DFT results

Compound & Symmetry & Case & Method & Remark & Result \\
\hline
clean GaAs(110) surface under +3.0% in-plane strain & - & reaction AsH3(g) → AsH2* + H* (dissociative adsorption; AsH2 goes to the Ga atom and H to the As atom) at two bonded surface atoms (bare Ga and bare As), 1.44 nm² surface cell & r2SCAN+rVV10 & this method missed its lab check on barriers & barrier height referenced to the adsorbed state 1.10 eV; transition state energy with respect to the isolated reactants 0.44 eV; reverse barrier 1.25 eV \\
interstitial O near the interface of amorphous HfO2 on amorphous In3GaZn2O8 & - & 0.3 Å into the amorphous In3GaZn2O8 from interface 2, bonded to 1 Hf + 1 In + 1 O at charge 0, bonded to 2 Hf + 1 In at charge -2 & hybrid DFT (HSE06) & one site in one model; its depth differs with its charge & net spin polarization N↑ − N↓ in charge state -2 0.00 μ_B; shortest bond distance from the O atom, to a neighbouring Hf, charge state -2 2.051 Å; IAO-based partial atomic charge on O at total charge -2 -0.78 e \\
amorphous ternary oxide containing indium and zinc in a mole ratio of 5 to 1 & - & O atom (neighbours In at 2.10 Å (which has 5 O), In at 2.11 Å (6 O), In at 2.15 Å (5 O)), quenched, defect-free, sample ID 7, 1 eV broadening applied, energy calibrant: measured ZnO peak & LAK with a full core hole on r2SCAN geometries & not checked against measurements; a learned potential made the glass & O K-edge XANES peak height (absolute cross section, peak 1 of 3) 0.94 Mb; maximum cross-section σ_max of O K-edge absorption peak 2 of 3 0.72 Mb; O K-edge NEXAFS cross section at the 3rd of 3 maxima 0.42 Mb \\
pristine (1̄11) facet of m-ZrO₂ & - & O atom (bonded to O, and to 2 Zr of the surface) of intact adsorbed O3, adsorbate coverage of 0.75 per nm² & HSE06 ΔSCF on r2SCAN+rVV10 geometries & its lab check passed, but had no case like this; less sure, as electrons probably drifted into a level that the hole pulls down & E_B(O 1s) (adsorbate-free surface E_vac = 0, calibrated to one experimental line) 537.12 eV; O 1s core-level shift with respect to the substrate line 1.94 eV \\
amorphous In-Zn oxide (In:Zn = 1:5) & - & O atom (of a hydroxyl; neighbours Zn at 1.98 Å (which has 4 O), Zn at 2.00 Å (4 O), Zn at 2.13 Å (4 O); H at 0.968 Å; 0.97 Å from the defect) at interstitial H (charge +1; as a hydroxyl; nearest metals Zn at 2.5 Å, Zn at 2.5 Å, Zn at 2.6 Å, Zn at 2.7 Å and Zn at 2.8 Å), 1 eV broadening, energy scale calibrated to ZnO's measured peak & LAK with a full core hole on r2SCAN geometries & such values missed their lab check; a learned potential made the glass; includes a lasting rearrangement of the glass & oxygen K-edge photoabsorption onset (defined by σ reaching 0.25 Mb) 532.99 eV; absorption-weighted mean photon energy ⟨E⟩ at the O K edge from 528 to 548 eV 539.38 eV; O K-edge XANES peak energy (peak 1 of 3) 536.5 eV; O K-edge XAS peak position (peak 2 of 3) 538.8 eV; position of the 3rd of 3 oxygen K-edge X-ray absorption peaks 542.8 eV \\
Pd & Fm3̄m & diffusion of interstitial F, p(F₂) = 1 bar, dilute-solution approximation, compound formation neglected & r2SCAN+rVV10 + harmonic transition-state theory on rescaled r2SCAN geometries and vibrations & not checked against measurements; run without spin, though r2SCAN would give the crystal moments & log₁₀ of the permeability Φ (atoms m⁻¹ s⁻¹) at 100 °C 1.6; log₁₀ of the permeability Φ (atoms m⁻¹ s⁻¹) at 400 °C 9.3; log₁₀ of the permeability Φ (atoms m⁻¹ s⁻¹) at 800 °C 12.9 \\
all-amorphous Al₂O₃-on-InGaZn₄O₇ stack & - & added In atom (bonded to 4 O at 2.01 to 2.09 Å; 0.9 Å into the amorphous Al2O3 from the interface) at In on Al's site (charge 0; 0.9 Å into the amorphous Al2O3 from the interface) in a stack & r2SCAN ΔSCF on HSE06 geometries & atoms' shifts narrowly missed their lab check; one small model of the interface; includes this model's interface dipole & In 3d core-electron binding energy shift (ΔCEBE), zeroed at the interior average of the amorphous InGaZn₄O₇ film without the defect 0.17 eV \\
monoclinic HfO₂ & - & Hf-site Al adjacent to Hf-site Y, charge -1, spin 1/2, about C1 symmetry, nucleus: Hf with 7 O at 2.02 to 2.31 Å, 2.14 Å from the atom with the most spin & PBEsol on HSE06 geometries & this charge is never the stable one & Voronoi atomic spin population ρ -0.011 electrons \\
pristine GaN(101̄0) & - & ordered monolayer of the carboxylic acid C8H8O2 (R-COOH → RCOO* + H*, R = benzyl, H* on a surface anion), molecules packed at 3.04 per nm², 1 to a cell & optB88-vdW on rev-vdW-DF2 geometries & this kind of calculation missed its lab check; such changes were mostly too negative & change in work function after coating, taken as the vacuum-level step with band bending neglected -1.17 eV \\
4H-SiC & P63mc & B on Si's site next to interstitial C, in its lowest form at each charge & hybrid DFT (HSE06) & not checked against measurements & defect relaxation volume in charge state +1 at E_F = E_VBM 2.0 Å^3; defect relaxation volume in charge state +1 at E_F = E_CBM 2.4 Å^3; slope of defect formation energy vs. (001) biaxial tensile strain, charge state +1, Fermi level at VBM -121 meV/%; minimum ∂E_form/∂ε over orientations, uniaxial tension along [100] with lateral relaxation, charge state +1, Fermi level at E_v -110 meV/%; maximum strain derivative of the defect formation energy over orientations, uniaxial tension along [100], charge state +1, Fermi level at the VBM 77 meV/% \\
CdTe (F-43m) with N on 6.25% of the Te sites (9.0×10²⁰ cm⁻³) & - & periodic array of neutral dopants, at the undoped r2SCAN+rVV10 lattice, no spin-orbit coupling & DFT (r2SCAN) & not checked against measurements & computed E_g (undoped host) 1.211 eV \\
interstitial H near the interface of amorphous Al2O3 on β-Ga2O3(-201) & - & 0.2 Å into the β-Ga2O3 from interface 1, bonded to 1 O at charge +1, bonded to 3 Al at charge -1, Fermi level at the VBM of β-Ga2O3, against H2 molecules & DFT (r2SCAN) & one site in one model; not checked against measurements & formation energy of the +1 charge state -2.23 eV; formation energy of the 0 charge state 2.63 eV; formation energy of the -1 charge state 4.63 eV \\
pristine Mo(110) slab & - & band of the antisymmetric stretch of H bonded to Mo and Si (mixed with the symmetric stretch of H bonded to Mo and Si; the lower in wavenumber of 2 such; one mode per cell) at the reacting site before the step SiH2Cl* → SiH2* + Cl* (earlier: SiH2Cl2 dissociates at its bond to Cl), cell area 1.1 nm² & r2SCAN+rVV10 & not checked against measurements & infrared band strength per cell for out-of-plane polarisation 1.5 km/mol \\
amorphous In-Ga-Zn oxide (In:Ga:Zn = 1:1:2) & - & O atom (neighbours Ga at 1.87 Å (which has 4 O), Zn at 1.94 Å (3 O), Zn at 2.11 Å (4 O), In at 2.26 Å (5 O); 2.51 Å from the defect) at an O vacancy with one H 2.1 Å away (charge 0; as H on metal; the missing O was bonded to 1 In, 1 Ga and 2 Zn; the metals nearest to the vacant site are Zn at 1.6 Å, Zn at 1.9 Å, In at 2.2 Å, Ga at 3.0 Å and Ga at 3.5 Å) & LAK on r2SCAN geometries & a learned potential made the glass; it may ionize in a larger cell; this form is never the stable one in HSE06 & local s spin magnetization inside the PAW sphere 0.003 electrons; on-site p spin magnetisation within the PAW radius 0.029 electrons \\
CuAu-I ordered InGaAs2 & P-4m2 & Hf on Ga's site, an ordered alloy, in its lowest form at each charge & DD-r2SCAN & not checked against measurements & defect relaxation volume in charge state +1 at E_F = E_VBM 13.1 Å^3; defect relaxation volume in charge state +1 at E_F = E_CBM 29.1 Å^3; slope of defect formation energy vs. (001) biaxial tensile strain, charge state +1, Fermi level at VBM -109 meV/%; dE_f/dε under uniaxial stress ∥ [100] (tetragonal setting, tensile ε > 0, charge state +1, E_F = E_VBM) -54 meV/% \\
Al(CH₃)₂Cl(ads) → Al(CH₃)₂(ads) + Cl(ads) on Al-terminated RuAl(100) at a Cp precoverage of 3.1 nm⁻² & - & surface cell area 1.61 nm² & harmonic transition-state theory on r2SCAN+rVV10//rev-vdW-DF2 & the same calculation in rev-vdW-DF2 missed its lab check on clean surfaces' barriers; the barrier may be far too high, as the top wasn't joined to the reactant; any barrier to entering the layer is left out; no saddle, as the path falls straight to the products; may be too fast, as any rise to the separated fragments isn't counted & log10 of the reactive sticking coefficient at 300 °C, neglecting site blocking by the layer -3.8 \\